Simulation summary

Q: What does r2SCAN give for Sr2Ca2IrO6 in C2?
A: The nearest neighbours (Ir–O) is 2.00 Å, the nearest neighbours (Ca–O) is 2.30 Å and the nearest neighbours (Sr–O) is 2.51 Å.